{"formula": "hydroxylated α-cristobalite SiO2(101) surface with a single-silanol density of 4.9 OH/nm²", "case": "etch step (*NH)2(*O)SiF + HF(g) + HF(g) → (*NH)(*O)SiF2···*NH2 + HF(g) (HF adding across the Si-N back bond, with a second HF as the proton's relay; NH in place of two of the site's O neighbours), 1.63 nm² cell", "xc": "r2SCAN+rVV10", "zero-point energy correction to the co-adsorption energy of the reactant pair before reaction [eV]": 0.11, "zero-point contribution to the reaction energy with reactants and products both at infinite separation [eV]": 0.18}